With ωB97M-V//r2SCAN+rVV10, we obtain for the reaction O-H* + SiMe3(OMe) → O-SiMe3* + MeOH (first ligand exchange) on OH-terminated α-Al₂O₃(0001) with a bridging-OH coverage of 15.3 per nm² (periodic surface cell, 1.37 nm²) (remark: r2SCAN+rVV10 missed its lab check on barriers; the path ends above the lowest product, and the step's own rise may be far lower) an overall barrier (largest rise from any state to a later one, desorption included) of 2.25 eV.
Calculations on the reaction O-H* + W(NtBu)2(NMe2)2 → O-W(NtBu)2(NMe2)* + HNMe2 (first ligand exchange) on hydroxylated monoclinic HfO2(-111), with 2.3 terminal OH and 2.3 bridging OH per nm² (1.31 nm² cell) with HSE06-D3(BJ)//r2SCAN+rVV10 (remark: r2SCAN+rVV10 missed its lab check on barriers; a lower path may exist; the path ends above the lowest product, and the step's own rise may be far lower) yield an overall barrier (largest rise from any state to a later one, desorption included) of 0.92 eV.
Calculations on the reaction O-Ga(NMe2)2* + H → O-Ga(NMe2)(NMeCH2)* + H2 (hydrogen abstraction by a radical; following O-H* + Ga(NMe2)3 → O-Ga(NMe2)2* + HNMe2; the grafted Ga is bonded to one O and one OH of the surface) on α-cristobalite SiO2(101) with 4.9 single silanols per nm² (1.63 nm² cell) with rev-vdW-DF2//r2SCAN+rVV10 (remark: not checked against measurements; includes a rearrangement after desorption) yield an overall barrier (largest rise from any state to a later one, desorption included) of 0.00 eV.